Calculated properties

Within DFT (r2SCAN), LiSc(CO3)2 (R-3) is found to have a shear modulus G of 41 GPa and a tensile modulus of 103 GPa.
P3N5 (Imm2) was studied in DFT (PBE), where its shear modulus G equals 102 GPa and its tensile modulus equals 250 GPa.
Within DFT (r2SCAN), β-NiZn (Pm-3m) is found to have a shear modulus G of 52 GPa and a tensile modulus of 142 GPa.
Tl2Cu2SnS4 (Ibam) was studied in r2SCAN+rVV10, where its shear modulus G equals 15 GPa and its tensile modulus equals 40 GPa.
triclinic BaTaO2(OH)3 (P1) was studied in r2SCAN+rVV10, where its shear modulus G equals 47 GPa and its tensile modulus equals 116 GPa.
Within DFT (r2SCAN), ullmannite-type IrSbSe (P2_13) is found to have a shear modulus G of 90 GPa and a tensile modulus of 223 GPa.
Within DFT (r2SCAN), cubic Li2EuSn (Fm-3m) is found to have a shear modulus G of 28.5 GPa and a tensile modulus of 67 GPa.
Within DFT (r2SCAN), orthorhombic Tc2MnB3 (Cmcm) is found to have a shear modulus G of 160 GPa and a tensile modulus of 406 GPa.
Within DFT (r2SCAN), hexagonal BaAuSb (P6_3/mmc) is found to have a shear modulus G of 30 GPa and a tensile modulus of 74 GPa.
tetragonal NaIrP (P4/nmm) was studied in DFT (r2SCAN), where its shear modulus G equals 45 GPa and its tensile modulus equals 112 GPa.
Within DFT (r2SCAN), tetragonal K5Au4Se8Cl (P4/m) is found to have a shear modulus G of 9 GPa and a tensile modulus of 25 GPa.
trigonal ordered Cs0.5Na0.5H (P3_121) was studied in DFT (r2SCAN), where its shear modulus G equals 7.2 GPa and its tensile modulus equals 18 GPa.
Within DFT (r2SCAN), alpha-Sr2VO4 (I4/mmm) is found to have a shear modulus G of 79 GPa and a tensile modulus of 200 GPa.
orthorhombic NiPtZn2 (Pbcm) (no spin) was studied in r2SCAN+rVV10, where its shear modulus G equals 45 GPa and its tensile modulus equals 125 GPa.
Within DFT (r2SCAN), hexagonal ZrPtBe (P6_3/mmc) (no spin) is found to have a shear modulus G of 45 GPa and a tensile modulus of 124 GPa.
Within DFT (r2SCAN), Au3In (Pmmn) is found to have a shear modulus G of 16 GPa and a tensile modulus of 47 GPa.
Within DFT (PBE), pyrolusite (manganese(IV) oxide) is found to have a shear modulus G of 103 GPa and a tensile modulus of 269 GPa.
Within r2SCAN+rVV10, trigonal BiAl2AsO6 (P-3) is found to have a shear modulus G of 34.4 GPa and a tensile modulus of 84.5 GPa.
CaEu2BN3 (P4/mmm) was studied in DFT (r2SCAN), where its shear modulus G equals 45 GPa and its tensile modulus equals 114 GPa.
Within DFT (r2SCAN), CoOsIr (Ama2) is found to have a shear modulus G of 164 GPa and a tensile modulus of 421 GPa.
tetragonal Tl2AcInTe4 (I-42m) was studied in r2SCAN+rVV10, where its shear modulus G equals 9 GPa and its tensile modulus equals 25 GPa.
Within DFT (PBE), ThCr2Si2-type HoIr2Si2 is found to have a shear modulus G of 104.4 GPa and a tensile modulus of 263 GPa.
Within DFT (r2SCAN), cubic YbIn (Pm-3m) is found to have a shear modulus G of 24.3 GPa and a tensile modulus of 62 GPa.
Within DFT (r2SCAN), trigonal Li3MgB2C2 (P3m1) is found to have a shear modulus G of 65 GPa and a tensile modulus of 161 GPa.
cubic TcMnGa2 (Fm-3m) was studied in DFT (r2SCAN), where its shear modulus G equals 62 GPa and its tensile modulus equals 164 GPa.
tetragonal NpRh2Al (I4/mmm) was studied in DFT (r2SCAN), where its shear modulus G equals 27.4 GPa and its tensile modulus equals 78 GPa.
Within DFT (r2SCAN), ScCrTcRu (F-43m) (no spin) is found to have a shear modulus G of 87 GPa and a tensile modulus of 230 GPa.
Within DFT (r2SCAN), tetragonal WBO4 (I4_1/a) is found to have a shear modulus G of 182 GPa and a tensile modulus of 466 GPa.
Within DFT (r2SCAN), tetragonal ScRhPt2 (P4/mmm) is found to have a shear modulus G of 109 GPa and a tensile modulus of 279 GPa.
hexagonal ZrTi2O3 (P-62m) was studied in DFT (PBE), where its shear modulus G equals 120 GPa and its tensile modulus equals 300 GPa.
tetragonal ZrSiTe (zirconium silicon telluride) (P4/nmm) was studied in DFT (r2SCAN), where its shear modulus G equals 34 GPa and its tensile modulus equals 79 GPa.
Within DFT (PBE), VCr2Si6 (I4/mmm) is found to have a shear modulus G of 156 GPa and a tensile modulus of 366 GPa.